{"formula": "Al2ZrB6", "sg": "R-3m", "xc": "HSE06", "remark": "doubtful: it includes the strain energy of another functional's geometry", "energy of mixing ΔE_mix (reference states: ZrB2 and AlB2, both in space group P6/mmm) [meV per atom]": 111.5}